Simulation summary

| compound | symmetry | method | density of states within about 0.2 eV of the Fermi level [states/eV per atom] | mean Fermi velocity [10⁵ m/s] |
|---|---|---|---|---|
| NbHfCN | R3m | DFT-LDA | 0.322 | 6.876 |